First-principles data

Crystal, Space group, Method, Remark, "v_drift (electrons, F = 100 kV/cm) [10⁷ cm/s]"
silicon monoselenide (SiSe), No. 36, ensemble Monte Carlo (on r2SCAN's valleys corrected by HSE06), with imaginary phonons left out, 0.76